At the r2SCAN+rVV10 level, TlLaTe2 (space group R-3m) shows a formation energy of -1.32 eV per atom.

According to GGA-PBEsol, Li3Al2 (space group R-3m) has a resistivity at 300 K of 9.8 μΩ cm.

At the r2SCAN+rVV10, from the optical spectrum level, BaPt<sub>2</sub>Al<sub>2</sub> intermetallic (space group #129) shows a plasma energy of the free electrons of 4.80 eV.

At the r2SCAN+rVV10 with independent particles and HSE06's gap level, Y<sub>6</sub>PtI<sub>10</sub> (yttrium platinum iodide) (space group #2) shows an electronic permittivity by independent particles of 7.04 and a limiting solar efficiency of a film 500 nm thick of 28.0 %.

At the PBEsol with the coupling to phonons level, NaRa intermetallic (space group #221) shows a Sommerfeld coefficient γ of 6.50 mJ/(mol K²).

According to r²SCAN, Mg<sub>4</sub>Rh<sub>3</sub>P (magnesium rhodium phosphide) (space group #229) has a formation energy of -0.41 eV per atom.

According to Boltzmann equation in PET-MAD, on a structure that the potential relaxed and DFT didn't, cubic perovskite CsCaF3 (space group Pm-3m) (temperature: 300) has a share of the lattice thermal conductivity that is tunnelling between modes at 300 K by the Boltzmann equation in a learned potential of 9 %, a share of the heat-carrying phonons' scattering that is by four-phonon collisions at 300 K by the Boltzmann equation in a learned potential of 18 % and a free path beyond which half of the heat is carried at 300 K by the Boltzmann equation in a learned potential of 5.3 nm.

According to HSE06, SrAuTeF (space group #129) has a calculated least direct gap of 1.52 eV.